| Crystal | Space group | Case | Theory | Longest distance from Sn to its first shell of neighbours [Å] | Change in volume [%] |
|---|---|---|---|---|---|
| WSnSe4 | P2/m | pressure: 1 GPa | rev-vdW-DF2 | 2.801 | -2.633 |